Computed values

bare tungsten(110), full inhibitor layer of acetic acid (bound by AcOH → C2H3O2* + ½ H2), inhibitor coverage 7.4 nm⁻² (molecules), 1.48 nm² cell by rev-vdW-DF2//r²SCAN+rVV10 (remark: r2SCAN+rVV10 missed its lab check on layers' densities and losses) → mean reaction energy per molecule -2.04 eV, reaction energy of putting back the most weakly held molecule -0.48 eV
methylated a-SiO₂ (SiOCH model) with 2.8 Si-CH₃ and 1.4 OH per nm², full inhibitor layer of aniline (bound by aniline → C6H6N* + H*, opening a bond of the surface), inhibitor coverage 4.1 nm⁻² (molecules), 1.45 nm² cell by rev-vdW-DF2//r²SCAN+rVV10 (remark: r2SCAN+rVV10 missed its lab check on layers' densities and losses; one patch of a glass that a learned potential made; sensitive to the site; the slab may have a lower form; this layer may not form) → mean reaction energy per molecule -0.41 eV
hydroxylated m-ZrO₂(1̄11) surface (4.5 bridging OH/nm²), full inhibitor layer of (dimethylamino)trimethylsilane (bound by SiMe3(NMe2) + H* → SiC3H9* + C2H7N), inhibitor coverage 3.0 nm⁻² (molecules), 1.33 nm² cell by optB88-vdW//r²SCAN+rVV10 (remark: r2SCAN+rVV10 missed its lab check on layers' densities and losses) → mean reaction energy per molecule -1.07 eV, reaction energy of putting back the most weakly held molecule -1.00 eV
a-WO₃ surface (4.1 OH nm⁻²) representing the native oxide of tungsten, full inhibitor layer of aniline (bound by aniline + OH* → C6H6N* + H2O), inhibitor coverage 2.7 nm⁻² (molecules), 1.46 nm² cell by r²SCAN+rVV10 (remark: this method missed its lab check on layers' densities and losses; one patch of a glass that a learned potential made; this layer may not form) → mean reaction energy per molecule 0.00 eV, reaction energy of putting back the most weakly held molecule 0.18 eV
bare Cu(111), full inhibitor layer of hexamethyldisilazane (bound by SiMe3(NHSiMe3) → Si2C6H18N* + ½ H2), 1.48 nm² cell, 2.7 molecules per nm² by RPBE//r²SCAN+rVV10 (remark: r2SCAN+rVV10 missed its lab check on layers' densities and losses; the full layer is unfavourable at 200 °C and 100 Pa; this layer may not form) → mean reaction energy per molecule 1.87 eV, reaction energy of putting back the most weakly held molecule 1.76 eV
bare ruthenium(0001), full inhibitor layer of CF3C2H4SH (bound by CF3C2H4SH → C3H4SF3* + ½ H2), inhibitor coverage 5.7 nm⁻² (molecules), 1.57 nm² cell by RPBE//r²SCAN+rVV10 (remark: r2SCAN+rVV10 missed its lab check on layers' densities and losses) → mean reaction energy per molecule -0.72 eV, reaction energy of putting back the most weakly held molecule 0.41 eV
OH-terminated amorphous Ta₂O₅ (4.7 OH nm⁻²), full inhibitor layer of acetic acid (bound by AcOH + OH* → C2H3O2* + H2O), inhibitor coverage 3.9 nm⁻² (molecules), 1.27 nm² cell by r²SCAN+rVV10 (remark: this method missed its lab check on layers' densities and losses; one patch of a glass that a learned potential made; the slab has a lower form) → mean reaction energy per molecule -0.27 eV, reaction energy of putting back the most weakly held molecule -0.03 eV
OH-terminated amorphous HfO₂ (6.7 OH nm⁻²), full inhibitor layer of 1-hexyne (bound by BuCCH + OH* → C6H9* + H2O), inhibitor coverage 5.0 nm⁻² (molecules), 1.19 nm² cell by HSE06-D3(BJ)//r²SCAN+rVV10 (remark: r2SCAN+rVV10 missed its lab check on layers' densities and losses; one patch of a glass that a learned potential made; the full layer is unfavourable at 200 °C and 100 Pa) → mean reaction energy per molecule 0.55 eV, reaction energy of putting back the most weakly held molecule 0.71 eV